When AgTi₄(PO₄)₆ (space group P-1) is calculated with DFT (r2SCAN), the 4d-projected electron count per Ag site in the occupied bands is 9.5, the barycentre of the filled part of the Ag 4d band referenced to the valence band edge Ev is -2.43 eV, the 3d-projected electron count per Ti site in the occupied bands is 1.9, the barycentre of the filled part of the Ti 3d band referenced to the valence band edge Ev is -4.01 eV, the 3p-projected electron count per P site in the occupied bands is 1.0 and the barycentre of the filled part of the P 3p band referenced to the valence band edge Ev is -5.25 eV.

When Ca3Ni2O6 (space group I4/mmm) is calculated with r²SCAN+U, the 3d-projected electron count per Ni site in the occupied bands is 8.1, the normalized first moment of the occupied Ni 3d projected density of states about EF is -3.59 eV, the 2p-projected electron count per O site in the occupied bands is 5.2 and the normalized first moment of the occupied O 2p projected density of states about EF is -2.50 eV.

When Cs₆Cl₅F (space group C2/m) is calculated with r²SCAN+rVV10, the 5p-projected electron count per Cs site in the occupied bands is 6.0, the barycentre of the filled part of the Cs 5p band referenced to the valence band edge Ev is -5.87 eV, the 3p-projected electron count per Cl site in the occupied bands is 5.8, the barycentre of the filled part of the Cl 3p band referenced to the valence band edge Ev is -0.31 eV, the 2p-projected electron count per F site in the occupied bands is 5.9 and the barycentre of the filled part of the F 2p band referenced to the valence band edge Ev is -0.69 eV.

We ran DFT (r2SCAN) on Zr₄Ni₇Ge₆ (space group Im-3m) and found that its 4p-projected electron count per Ge site in the occupied bands is 3.1 and its normalized first moment of the occupied Ge 4p projected density of states about EF is -3.88 eV.

We ran DFT (r2SCAN) on Ag₅Al (space group Pmmn) and found that its 4d-projected electron count per Ag site in the occupied bands is 9.8, its normalized first moment of the occupied Ag 4d projected density of states about EF is -5.09 eV, its 3p-projected electron count per Al site in the occupied bands is 2.7 and its normalized first moment of the occupied Al 3p projected density of states about EF is -3.44 eV.

We ran DFT (r2SCAN) on Mg₄Rh₂CuAu (space group R-3m) and found that its 4d-projected electron count per Rh site in the occupied bands is 9.0, its normalized first moment of the occupied Rh 4d projected density of states about EF is -2.12 eV, its 3d-projected electron count per Cu site in the occupied bands is 9.8, its normalized first moment of the occupied Cu 3d projected density of states about EF is -3.20 eV, its 5d-projected electron count per Au site in the occupied bands is 9.8 and its normalized first moment of the occupied Au 5d projected density of states about EF is -5.45 eV.

We ran DFT (r2SCAN) on La₃Zn₂Ga₃ (space group Cmcm) and found that its 4s-projected electron count per Ga site in the occupied bands is 1.2, its normalized first moment of the occupied Ga 4s projected density of states about EF is -6.21 eV, its 4p-projected electron count per Ga site in the occupied bands is 2.5 and its normalized first moment of the occupied Ga 4p projected density of states about EF is -1.85 eV.

When BaPdSb (space group P-6m2) is calculated with r²SCAN+rVV10, the 5p-projected electron count per Sb site in the occupied bands is 4.2 and the normalized first moment of the occupied Sb 5p projected density of states about EF is -2.05 eV.

We ran DFT (r2SCAN) on Y₂HfIr₄Ge₃ (space group P-4m2) and found that its 4d-projected electron count per Y site in the occupied bands is 2.0, its normalized first moment of the occupied Y 4d projected density of states about EF is -2.83 eV, its 5d-projected electron count per Hf site in the occupied bands is 3.0, its normalized first moment of the occupied Hf 5d projected density of states about EF is -3.08 eV, its 5d-projected electron count per Ir site in the occupied bands is 8.1 and its normalized first moment of the occupied Ir 5d projected density of states about EF is -3.14 eV.

When BaZn (space group Pm-3m) is calculated with DFT (r2SCAN), the 5p-projected electron count per Ba site in the occupied bands is 6.0, the normalized first moment of the occupied Ba 5p projected density of states about EF is -14.09 eV, the 3d-projected electron count per Zn site in the occupied bands is 10 and the normalized first moment of the occupied Zn 3d projected density of states about EF is -7.20 eV.

We ran DFT (r2SCAN) on Heusler YPd₂Sn and found that its 4d-projected electron count per Y site in the occupied bands is 2.0, its normalized first moment of the occupied Y 4d projected density of states about EF is -2.88 eV, its 4d-projected electron count per Pd site in the occupied bands is 9.3, its normalized first moment of the occupied Pd 4d projected density of states about EF is -3.22 eV, its 5s-projected electron count per Sn site in the occupied bands is 1.3 and its normalized first moment of the occupied Sn 5s projected density of states about EF is -7.90 eV.

We ran DFT (r2SCAN) on Y₃Ni₂Ga₄ (space group C2/m) and found that its 4p-projected electron count per Ga site in the occupied bands is 2.4 and its normalized first moment of the occupied Ga 4p projected density of states about EF is -2.43 eV.

We ran r²SCAN+U on RbNa2PuF6 (space group R3) and found that its 2p-projected electron count per F site in the occupied bands is 5.7 and its barycentre of the filled part of the F 2p band referenced to the valence band edge Ev is -4.81 eV.

We ran DFT (r2SCAN) on Fe₂PtCu (space group Pmmn) and found that its 3d-projected electron count per Fe site in the occupied bands is 6.7, its normalized first moment of the occupied Fe 3d projected density of states about EF is -2.90 eV, its 5d-projected electron count per Pt site in the occupied bands is 9.1, its normalized first moment of the occupied Pt 5d projected density of states about EF is -3.96 eV, its 3d-projected electron count per Cu site in the occupied bands is 9.7 and its normalized first moment of the occupied Cu 3d projected density of states about EF is -3.17 eV.

When La₃Rh₄Al₇ (space group C2/m) is calculated with DFT (r2SCAN), the 3p-projected electron count per Al site in the occupied bands is 2.0 and the normalized first moment of the occupied Al 3p projected density of states about EF is -3.08 eV.

We ran DFT (r2SCAN) on SC16 GaAs (space group Pa-3) and found that its 4s-projected electron count per Ga site in the occupied bands is 1.1, its normalized first moment of the occupied Ga 4s projected density of states about EF is -6.99 eV, its 4p-projected electron count per Ga site in the occupied bands is 1.8, its 4s-projected electron count per As site in the occupied bands is 1.5, its normalized first moment of the occupied As 4s projected density of states about EF is -11.11 eV and its 4p-projected electron count per As site in the occupied bands is 3.6.

We ran DFT (r2SCAN) on Ra₃HfSn₂O₉ (space group P-3m1) and found that its 2p-projected electron count per O site in the occupied bands is 5.2 and its barycentre of the filled part of the O 2p band referenced to the valence band edge Ev is -1.57 eV.

When AgPdTe₃ (space group P-1) is calculated with r²SCAN+rVV10, the 4d-projected electron count per Ag site in the occupied bands is 9.8, the normalized first moment of the occupied Ag 4d projected density of states about EF is -4.43 eV, the 4d-projected electron count per Pd site in the occupied bands is 9.1, the normalized first moment of the occupied Pd 4d projected density of states about EF is -3.74 eV, the 5s-projected electron count per Te site in the occupied bands is 1.9 and the normalized first moment of the occupied Te 5s projected density of states about EF is -11.55 eV.

When HfZr4Ru5 (space group P4/mmm) is calculated with DFT (r2SCAN), the 5d-projected electron count per Hf site in the occupied bands is 2.8, the normalized first moment of the occupied Hf 5d projected density of states about EF is -3.07 eV, the 4d-projected electron count per Zr site in the occupied bands is 2.9, the normalized first moment of the occupied Zr 4d projected density of states about EF is -2.99 eV, the 4d-projected electron count per Ru site in the occupied bands is 7.4 and the normalized first moment of the occupied Ru 4d projected density of states about EF is -2.84 eV.

When Ag₂Hf(PO₄)₂ (space group P-3) is calculated with DFT (r2SCAN), the 4d-projected electron count per Ag site in the occupied bands is 9.9, the barycentre of the filled part of the Ag 4d band referenced to the valence band edge Ev is -0.87 eV, the 5d-projected electron count per Hf site in the occupied bands is 1.7, the barycentre of the filled part of the Hf 5d band referenced to the valence band edge Ev is -4.84 eV, the 3p-projected electron count per P site in the occupied bands is 1.1 and the barycentre of the filled part of the P 3p band referenced to the valence band edge Ev is -5.78 eV.

When digallium triselenide (space group I4₁md) is calculated with r²SCAN+rVV10, the 4s-projected electron count per Ga site in the occupied bands is 1.0, the barycentre of the filled part of the Ga 4s band referenced to the valence band edge Ev is -6.90 eV, the 4p-projected electron count per Ga site in the occupied bands is 1.7, the 4p-projected electron count per Se site in the occupied bands is 4.4 and the barycentre of the filled part of the Se 4p band referenced to the valence band edge Ev is -2.36 eV.

When Y₂NiGe₃ (space group Pmm2) is calculated with DFT (r2SCAN), the 4p-projected electron count per Ge site in the occupied bands is 3.0 and the normalized first moment of the occupied Ge 4p projected density of states about EF is -3.48 eV.

We ran DFT (r2SCAN) on La₅Ga₂Sb (space group I4/mcm) and found that its 4p-projected electron count per Ga site in the occupied bands is 2.1, its normalized first moment of the occupied Ga 4p projected density of states about EF is -1.21 eV, its 5s-projected electron count per Sb site in the occupied bands is 1.5, its normalized first moment of the occupied Sb 5s projected density of states about EF is -9.46 eV, its 5p-projected electron count per Sb site in the occupied bands is 3.7 and its normalized first moment of the occupied Sb 5p projected density of states about EF is -2.80 eV.

When Mg₂NbN₃ (space group C2/m) is calculated with DFT (r2SCAN), the 4d-projected electron count per Nb site in the occupied bands is 2.9, the barycentre of the filled part of the Nb 4d band referenced to the valence band edge Ev is -3.92 eV, the 2p-projected electron count per N site in the occupied bands is 4.5 and the barycentre of the filled part of the N 2p band referenced to the valence band edge Ev is -2.64 eV.

We ran r²SCAN+U+rVV10 on Rb2CdNiCl6 (space group R-3m) and found that its 3p-projected electron count per Cl site in the occupied bands is 5.7 and its barycentre of the filled part of the Cl 3p band referenced to the valence band edge Ev is -1.62 eV.

When magnesium orthosilicate (space group Cmc2₁) is calculated with DFT (r2SCAN), the 3p-projected electron count per Si site in the occupied bands is 0.9, the barycentre of the filled part of the Si 3p band referenced to the valence band edge Ev is -4.95 eV, the 2p-projected electron count per O site in the occupied bands is 5.3 and the barycentre of the filled part of the O 2p band referenced to the valence band edge Ev is -2.75 eV.

When MgAgAu₄Al₂ (space group R-3m) is calculated with DFT (r2SCAN), the 4d-projected electron count per Ag site in the occupied bands is 9.8, the normalized first moment of the occupied Ag 4d projected density of states about EF is -5.05 eV, the 5d-projected electron count per Au site in the occupied bands is 9.7, the normalized first moment of the occupied Au 5d projected density of states about EF is -5.38 eV, the 3p-projected electron count per Al site in the occupied bands is 2.7 and the normalized first moment of the occupied Al 3p projected density of states about EF is -4.16 eV.

We ran DFT (r2SCAN) on VIr₃ (space group Pmmn) and found that its 3d-projected electron count per V site in the occupied bands is 3.9, its normalized first moment of the occupied V 3d projected density of states about EF is -2.40 eV, its 5d-projected electron count per Ir site in the occupied bands is 7.8 and its normalized first moment of the occupied Ir 5d projected density of states about EF is -3.91 eV.

When YPuBr₅ (space group P2₁/m) is calculated with r²SCAN+rVV10, the 4d-projected electron count per Y site in the occupied bands is 1.7, the 6d-projected electron count per Pu site in the occupied bands is 1.7, the 5f-projected electron count per Pu site in the occupied bands is 5.7, the normalized first moment of the occupied Pu 5f projected density of states about EF is -0.80 eV, the 4p-projected electron count per Br site in the occupied bands is 5.3 and the normalized first moment of the occupied Br 4p projected density of states about EF is -4.84 eV.

We ran DFT (r2SCAN) on Ba3IrIn2 (space group C2/c) and found that its 5p-projected electron count per In site in the occupied bands is 2.8 and its normalized first moment of the occupied In 5p projected density of states about EF is -1.62 eV.

When TbYO2Te (space group P21/m) is calculated with DFT (r2SCAN), the 5d-projected electron count per Tb site in the occupied bands is 1.4, the barycentre of the filled part of the Tb 5d band referenced to the valence band edge Ev is -4.02 eV, the 4d-projected electron count per Y site in the occupied bands is 1.4, the barycentre of the filled part of the Y 4d band referenced to the valence band edge Ev is -3.92 eV, the 2p-projected electron count per O site in the occupied bands is 4.9 and the barycentre of the filled part of the O 2p band referenced to the valence band edge Ev is -4.06 eV.

We ran DFT (r2SCAN) on Li2AgTcF8 (space group Cmmm) and found that its 4d-projected electron count per Ag site in the occupied bands is 9.4, its barycentre of the filled part of the Ag 4d band referenced to the valence band edge Ev is -2.56 eV, its 4d-projected electron count per Tc site in the occupied bands is 4.5, its barycentre of the filled part of the Tc 4d band referenced to the valence band edge Ev is -3.43 eV, its 2p-projected electron count per F site in the occupied bands is 5.6 and its barycentre of the filled part of the F 2p band referenced to the valence band edge Ev is -3.97 eV.